DFT-r2SCAN predicts that O2Sn (space group P42/mnm, tetragonal) (rutile-type, (010)[001] shear, all other stress components relaxed) has a shortest Sn-O distance (among the unstrained crystal's neighbours, at the highest stress) of 1.93 Å and a longest Sn-O distance (among the unstrained crystal's neighbours, at the highest stress) of 2.27 Å.